Crystal, Symmetry, Theory, Remark, Result
RbLaPtO3, "C2/m, monoclinic", r2SCAN, -, formation energy from the elements -2.1 eV/atom
MnCo3Ga4, "P4/mmm, tetragonal", r2SCAN, -, R at λ = 450 nm 43 %; R at λ = 550 nm 48 %; R at λ = 633 nm 48 %; R at λ = 650 nm 48 %
Na4Sc3CrO8, "R-3m, rhombohedral", r2SCAN+U shifted to the HSE06 gap, -, ordinary refractive index at 589 nm 1.92; refractive index along the c axis at 589 nm 1.80
FeNi2Ga3, "P4/mmm, tetragonal", r2SCAN, -, magnetization M 0.0 Bohr magnetons per atom
TiCl3, "C2/c, monoclinic", r2SCAN+U+rVV10, -, Ti 3d electron count per atom (filled states) 2.4; centre of gravity of the occupied Ti 3d states with respect to the top of the valence band -2.58 eV; Cl 3p electron count per atom (filled states) 5.4; centre of gravity of the occupied Cl 3p states with respect to the top of the valence band -3.26 eV
Sn3Se2S, "P-3m1, trigonal", r2SCAN+rVV10, -, σ_abs/V for a small spherical nanoparticle in water at λ = 400–700 nm 8.2 μm²/μm³; σ_abs/V for a small spherical nanoparticle in water at λ = 700–1350 nm 2.3 μm²/μm³
TaSe, "R-3m, rhombohedral", r2SCAN+rVV10, -, reflectance dip wavelength 390 nm; reflectance at the dip minimum 42 %
NH4AgCl3, "P-4m2, tetragonal", r2SCAN, -, Ag 4d electron count per atom (filled states) 9.5; occupied Ag 4d band centre relative to E_F -3.57 eV; N 2p electron count per atom (filled states) 4.2; occupied N 2p band centre relative to E_F -8.52 eV; H 1s electron count per atom (filled states) 0.4; occupied H 1s band centre relative to E_F -8.52 eV
Sr3La2UAs6, C2/m, r2SCAN+rVV10, -, EFG tensor eigenvalue V_zz for La 3.66 ×10²¹ V/m²; EFG asymmetry (La) 0.02; modulus of the lanthanum nuclear quadrupole coupling e²Qq/h 18.2 MHz; highest NQR transition frequency for La 3.90 MHz
La5AuZn2, I4/mcm, r2SCAN, -, plasma frequency ω_p 1.49 eV; √⟨v_F²⟩ 1.49 ×10⁵ m/s; ρ_0λ product 36.7 ×10⁻¹⁶ Ω m²; lowest free-carrier plasma energy 1.35 eV; largest principal value of ω_p 1.56 eV; ρλ along the most favorable axis 33.7 ×10⁻¹⁶ Ω m²
Ni2RuRh5, "I4/mmm, tetragonal", r2SCAN, -, mean atomic volume 13 Å3/atom
MgRhCuGa, Pmmm, r2SCAN, -, spectral width of the indefinite-permittivity range 0.11 eV; average interband ε₂ between 800 and 2500 nm 20
EuY3Se4, "Pmmm, orthorhombic", r2SCAN, -, shortest Y–Se distance 2.86 Å; shortest Eu–Se distance 2.92 Å
Mg2Ge, "Pnma, orthorhombic", r2SCAN, -, mean atomic volume 20 Å3/atom
HgAl2Po4, "I-4, tetragonal", r2SCAN+rVV10 shifted to the HSE06 gap, -, refractive index in the long-wavelength limit 3.33; high-frequency dielectric constant 11.1; refractive index n (λ = 589 nm) 4.28; zero-frequency electronic birefringence Δn(0) 0.093; birefringence at 589 nm 0.009; optical absorption edge at 1 μm⁻¹ (direct transitions only) 0.93 eV
CuP4N7, "Pmn21, orthorhombic", r2SCAN, -, "K/μ 1.48; speed of longitudinal sound waves 8.75 km/s; S-wave velocity V_S 5.21 km/s; mean sound speed 5.77 km/s; Debye temperature T_D 759 K; κ_L,min 2.1 W/m·K"
MnNiAl2, "P4/mmm, tetragonal", r2SCAN, -, ρλ along the worst axis 10.5 ×10⁻¹⁶ Ω m²; spin polarization of the current 31 %
KCuS, "Pnma, orthorhombic", GW (G0W0 from r2SCAN), -, Z(VBM) 0.70; Z factor at the conduction band edge 0.80
RaTe2O6, "Cmcm, orthorhombic", r2SCAN, -, electron DOS effective mass 1.2 m_0; effective density of states in the conduction band at room temperature 3.3e+19 cm^-3; energy separation to the next conduction band 1.38 eV; hole effective mass m_h* 2.5 m_0; density-of-states mass m_d* for holes 5.5 m_0; effective density of states at the valence band edge at room temperature 3.2e+20 cm^-3
Hf2MnCu, "Fm-3m, cubic", r2SCAN, -, R at λ = 450 nm 44 %; R at λ = 550 nm 53 %; R at λ = 633 nm 57 %; R at λ = 650 nm 57 %
Ni3Zn2Ga2, "R-3m, rhombohedral", r2SCAN, -, ε_1 at 633 nm -10; imaginary part of the dielectric function at 633 nm 13
Pd2AuSi4, "R-3m, rhombohedral", r2SCAN, -, formation energy from the elements -0.1 eV/atom
Cs2PuBr4Cl2, "C2/m, monoclinic", r2SCAN+U, -, energy above the convex hull 8 meV per atom; ρ_calc 4.53 g/cc
CrPd9Sn2, "P4/mmm, tetragonal", r2SCAN, -, Sn 5p electron count per atom (filled states) 2.4; occupied Sn 5p band centre relative to E_F -4.36 eV
CuZnBr3, "C2/m, monoclinic", r2SCAN, -, r2SCAN band gap without spin-orbit coupling 1.73 eV
ScHfGa2, "Amm2, orthorhombic", r2SCAN, -, lightness (L*) 74; CIELAB red-green coordinate a* -4; CIE 1976 b* coordinate 12; C* 12
Sr2Pt4ZnGa3, "P-4m2, tetragonal", r2SCAN, elastically unstable, second-order elastic constant C11 136 GPa; second-order elastic constant C12 58.9 GPa; second-order elastic constant C13 107 GPa; second-order elastic constant C33 132 GPa; second-order elastic constant C44 36.4 GPa; second-order elastic constant C66 -14.1 GPa
ZrNbAs, Pmmn, r2SCAN, -, average interband ε₂ between 800 and 2500 nm 40
Ag8GeS6, "Pna21, orthorhombic", r2SCAN, -, shortest Ge–S distance 2.21 Å; shortest Ag–S distance 2.43 Å
Y2Zn12Ga5, "R-3m, rhombohedral", r2SCAN, -, σ_abs/V for a small spherical nanoparticle in water at λ = 400–700 nm 7.8 μm²/μm³; σ_abs/V for a small spherical nanoparticle in water at λ = 700–1350 nm 2.8 μm²/μm³
La6ZnIn2, "P-62m, hexagonal", r2SCAN, -, mean atomic volume 33 Å3/atom
MgMnV(PO4)2F2, "P1, triclinic", HSE06, -, calculated band gap 1.6 eV